Ga3 In1 P2 Sb2 (Cmm2) (uniaxially strained by +1.5% along [100]) was studied in DFT (r2SCAN), where its E_strained − E_unstrained equals 1.624 meV per atom and its axial stress under uniaxial loading (tensile positive) equals 1.393 GPa.
Within PET-OMat-S+D3(BJ) (machine-learned potential), Br1 I1 K1 Rb1 (P4/mmm) ((110) plane strained biaxially by +1.6%, remaining dimensions unchanged) is found to have an E_strained − E_unstrained of 2.305 meV per atom and an average in-plane stress (tensile positive) of 0.513 GPa.
C2 Ge6 Si7 Sn1 (R3m) ((0001) plane strained biaxially by +1.6%, remaining dimensions unchanged) was studied in DFT-PBEsol, where its E_strained − E_unstrained equals 6.134 meV per atom and its average in-plane stress (tensile positive) equals 3.195 GPa.
AgZnGaS3 (Cm) (-2% biaxial strain in the (001) plane) was studied in DFT-PBEsol, where its E_strained − E_unstrained equals 5.440 meV per atom and its average in-plane stress (tensile positive) equals -1.995 GPa.
Al3 Ga3 Ir2 Rh4 (Pmmm) (uniaxially strained by +2.4% along [100]) was studied in CHGNet 0.3.0 (machine-learned potential), where its E_strained − E_unstrained equals 1.125 meV per atom and its axial stress under uniaxial loading (tensile positive) equals 0.900 GPa.
Al1 Mg2 Ni2 (Immm) (shear strain of +4.5% between the [001] and [100] directions) was studied in EAM (force field) (remark: doubtful: it relaxed to a cell whose proportions differ from the given one's by over 8%), where its E_strained − E_unstrained equals 1.588 meV per atom and its τ equals 0.644 GPa.
Within DFT-PBEsol, FePSe (P21/c) (-1.5% uniaxial strain along [001]) is found to have an E_strained − E_unstrained of 3.658 meV per atom and an axial stress under uniaxial loading (tensile positive) of -5.403 GPa.
Mg2GeO4 (I-42d) (-1.5% biaxial strain in the (001) plane) was studied in PET-MAD-S 1.6 (machine-learned potential), where its E_strained − E_unstrained equals 2.119 meV per atom and its average in-plane stress (tensile positive) equals -1.803 GPa.
In1 Mn2 Rh3 (P4/mmm) (uniaxially strained by -1.6% along [001]) was studied in DFT-PBEsol, where its E_strained − E_unstrained equals 1.988 meV per atom and its axial stress under uniaxial loading (tensile positive) equals -2.685 GPa.
Within DFT-PBEsol, Br1 Cl5 Rb2 Ti1 (I4mm) (uniaxially strained by +0.75% along [110]) is found to have an E_strained − E_unstrained of 0.062 meV per atom and an axial stress under uniaxial loading (tensile positive) of 0.099 GPa.
N3 Ti1 V1 Zr1 (P3m1) (-3% isotropic strain within the (11-20) plane) was studied in PET-OMat-S (machine-learned potential), where its E_strained − E_unstrained equals 26.40 meV per atom and its average in-plane stress (tensile positive) equals -14.52 GPa.
Fe1 Ni2 V1 (P4/mmm) (-0.5% isotropic strain within the (001) plane) was studied in PET-OMat-S (machine-learned potential), where its E_strained − E_unstrained equals 0.452 meV per atom and its average in-plane stress (tensile positive) equals -1.269 GPa.
NaBeAs (P63/mmc) (+2% biaxial strain in the (10-10) plane) was studied in DFT (r2SCAN), where its E_strained − E_unstrained equals 5.135 meV per atom and its average in-plane stress (tensile positive) equals 2.121 GPa.
Within DFT-PBEsol, Pb3Cd2Se5 (R-3m) (+2% uniaxial strain along [11-20], other dimensions held) is found to have an E_strained − E_unstrained of 2.620 meV per atom and an axial stress under uniaxial loading (tensile positive) of 1.723 GPa.
Within DFT (r2SCAN), Cs2 F5 K1 O1 Sn1 (I4mm) (under uniaxial strain of -2.4% in the [110] direction, other dimensions fixed) is found to have an E_strained − E_unstrained of 3.556 meV per atom and an axial stress under uniaxial loading (tensile positive) of -2.088 GPa.
Within MACE-MPA-0 (machine-learned potential), C1 In2 N1 Sc6 (P4/mmm) (shear strain of +1.5% between the [110] and [001] directions) is found to have an E_strained − E_unstrained of 1.192 meV per atom and a τ of 1.387 GPa.
Within SevenNet-0 (machine-learned potential), Cr6 Fe7 (R-3m) (+2% isotropic strain within the (0001) plane) is found to have an E_strained − E_unstrained of 8.867 meV per atom and an average in-plane stress (tensile positive) of 5.979 GPa.
A15 Nb₃Pt (-2% isotropic strain within the (110) plane) was studied in PET-OMat-S (machine-learned potential), where its E_strained − E_unstrained equals 14.80 meV per atom and its average in-plane stress (tensile positive) equals -6.998 GPa.
Within DFT (r2SCAN), As1 Ba4 Mg4 O2 P3 (Amm2) ((010) plane strained biaxially by -4.5%, remaining dimensions unchanged) (remark: doubtful: two programs disagree under PBEsol) is found to have an E_strained − E_unstrained of 43.38 meV per atom.
alpha-tetrathiafulvalene (C₆H₄S₄) (P2₁/c) ((001) plane strained biaxially by +1.5%, remaining dimensions unchanged) was studied in PET-OMAD-S+D3(BJ) (machine-learned potential), where its E_strained − E_unstrained equals 0.575 meV per atom and its average in-plane stress (tensile positive) equals 0.439 GPa.
C₁₈H₁₂N₄ (P-1) (+3% isotropic strain within the (001) plane) was studied in rVV10, where its E_strained − E_unstrained equals 0.893 meV per atom and its average in-plane stress (tensile positive) equals 0.417 GPa.
Within EAM (force field), Fe2 Ni9 Pt1 (Cmmm) (uniaxially strained by +3% along [001]) is found to have an E_strained − E_unstrained of 3.561 meV per atom and an axial stress under uniaxial loading (tensile positive) of 3.558 GPa.
Ag1 Al1 Se2 (P-4m2) (-3% isotropic strain within the (001) plane) was studied in PET-MAD-S 1.6 (machine-learned potential), where its E_strained − E_unstrained equals 10.07 meV per atom and its average in-plane stress (tensile positive) equals -2.240 GPa.
Pb7 Se8 Sn1 (Fm-3m) (+0.5% isotropic strain within the (001) plane) was studied in DFT-PBEsol, where its E_strained − E_unstrained equals 0.602 meV per atom and its average in-plane stress (tensile positive) equals 0.723 GPa.